Simulation summary

HSE06 gives neutral Vac<sub>Al</sub> (site 2 of 2) in Ti<sub>12</sub>NiAl<sub>3</sub> (space group P4/mmm) (simulation box of 32 atoms) a density of states within about 0.4 eV of the Fermi energy of 0.849 states/eV per atom. HSE03 gives a Ta<sub>3</sub>NbC<sub>2</sub>N<sub>2</sub>(11-20) slab (space group P-6m2) (film 4.5 angstroms in thickness) (remark: doubtful: it includes the strain energy of another functional's geometry) a surface formation energy of 3.07 J m-2. LDA gives Ba<sub>2</sub>SnTeS<sub>6</sub> (space group Pmn2<sub>1</sub>) a calculated bandgap energy of 0.60 eV. AM05 predicts that a ZrTa<sub>3</sub>Ga<sub>2</sub>(110) slab (space group Fmm2) (film 6.7 angstroms in thickness) has a density of states within about 0.2 eV of the Fermi energy of 0.920 states/eV per atom.